With DFT (r2SCAN), we obtain for decohesion between adjacent (110) planes in cubic SrTiO3 (strontium titanium oxide) (Pm-3m, cubic) (cubic perovskite, a cut that splits one atomic plane's atoms between the two sides, O outermost on both sides) (remark: in r2SCAN the structure is unstable, or nearly so, even before it's strained; this cut was chosen for its relaxed work, and a flat one may break fewer bonds) an areal density of broken bonds of 37.1 per nm².